* Cu2Sc2Ge4O13 (P21/m): r2SCAN+U mass density 4.52 g/cc, energy above the convex hull of competing phases 8 meV atom⁻¹
* TbNi2Si2 (terbium nickel silicide) (I4/mmm): DFT (r2SCAN) mass density 7.45 g/cc, total DOS at the Fermi energy 0.601 per eV per atom
* MgSb2S4 (Pnma): r2SCAN+rVV10 mass density 4.14 g/cc, cohesive energy of the solid 3.53 eV atom⁻¹
* Ba3TeO6 (I4/m): DFT (r2SCAN) mass density 6.30 g/cc, energy above the convex hull of competing phases 15 meV atom⁻¹, cohesive energy of the solid 5.03 eV atom⁻¹
* Sc-Co-Ni compound Sc2CoNi (Fm-3m): r2SCAN+rVV10 mass density 5.53 g/cc, energy above the convex hull of competing phases 12 meV atom⁻¹, cohesive energy of the solid 4.97 eV atom⁻¹, total DOS at the Fermi energy 0.34 per eV per atom
* Zr2Rh2GeTe (P-4m2): DFT (PBEsol) mass density 8.37 g/cc, energy above the convex hull of competing phases 31 meV atom⁻¹
* MoRuB4 (molybdenum ruthenium boride) (P-6m2): DFT (r2SCAN) mass density 7.26 g/cc, energy above the convex hull of competing phases 57 meV atom⁻¹, cohesive energy of the solid 6.44 eV atom⁻¹, total DOS at the Fermi energy 0.32 per eV per atom
* Sr-Pd compound Sr3Pd (Pnma): DFT (r2SCAN) mass density 3.89 g/cc, cohesive energy of the solid 2.72 eV atom⁻¹
* Li-Sr-Bi compound LiSrBi (Pnma): optB88-vdW mass density 5.85 g/cc, energy above the convex hull of competing phases -79 meV atom⁻¹
* TlYTe2 (thallium yttrium telluride) (R-3m): r2SCAN+rVV10 mass density 6.68 g/cc, energy above the convex hull of competing phases -53 meV atom⁻¹, cohesive energy of the solid 4.17 eV atom⁻¹; vs measured: density = 6.49 g/cm³ (α-NaFeO2 type, X-ray density)
* Y-Cd-Ga compound Y2Cd14Ga3 (R-3m): DFT (PBEsol) mass density 8.18 g/cc, energy above the convex hull of competing phases 107 meV atom⁻¹, total DOS at the Fermi energy 0.30 per eV per atom
* Pb4Sn2SbAsO13 (C2): DFT (r2SCAN) mass density 8.50 g/cc, energy above the convex hull of competing phases 47 meV atom⁻¹, cohesive energy of the solid 4.40 eV atom⁻¹
* BaAg2SiS4 (I-42m): DFT (r2SCAN) mass density 4.58 g/cc, energy above the convex hull of competing phases -26 meV atom⁻¹, cohesive energy of the solid 4.10 eV atom⁻¹
* Ti2NbVW2Zn (I4mm): DFT (r2SCAN) mass density 10.17 g/cc, cohesive energy of the solid 5.49 eV atom⁻¹, total DOS at the Fermi energy 1.01 per eV per atom
* Ga (gallium) (R-3m), NSP calculation: DFT (r2SCAN) mass density 5.34 g/cc, cohesive energy of the solid 2.79 eV atom⁻¹, total DOS at the Fermi energy 0.202 per eV per atom; vs measured: Ga (face-centred orthorhombic, Cmce): density = 5.91 g/cm³ (293 K); Ga (pseudotetragonal, Cmce): cohesive energy = 64.9 kcal/mol (heat of sublimation)
* InAlP2 (indium aluminum phosphide) (P3m1): LAK mass density 3.58 g/cc, energy above the convex hull of competing phases 49 meV atom⁻¹